Computed values

Crystal	Space group	System	Method	Result
Zn4AuSr2Ge3	C222, orthorhombic	point defect K_Sr, 1 out of 6	r²SCAN+D3(BJ)+SOC	near-Fermi-level density of states (DOS, window half-width ≈ 0.4 eV) 0.296 states/eV per atom
Sn4InSr	Immm, orthorhombic	-	PBEsol	V/N 28.2 A^3/atom